{"compound": "ordered AgAlS0.5Te1.5", "space_group": "P1", "system": "P1 atomic arrangement with 50% mixed pairs", "method": "HSE06 hybrid DFT", "relative energy vs. C2 ordering [meV atom⁻¹]": 0.007}
{"compound": "ordered BeGeP0.5Sb0.5As", "space_group": "P1", "system": "P1 atomic arrangement with 67% mixed pairs", "method": "N12-SX", "remark": "doubtful: a label or description may not fit the structure that was computed", "relative energy vs. C2 ordering [meV atom⁻¹]": 0.000}
{"compound": "HfZrTaNbSn2", "space_group": "Aem2", "method": "BLYP", "remark": "doubtful: it includes the strain energy of another functional's geometry", "relative energy vs. C2 ordering [meV atom⁻¹]": -0.101}
{"compound": "Cu2ZnSnS2Se2", "space_group": "P1", "system": "P1 order with 67% unlike pairs", "method": "PET-OMat-S (machine-learned potential)", "relative energy vs. C2 ordering [meV atom⁻¹]": -1.295}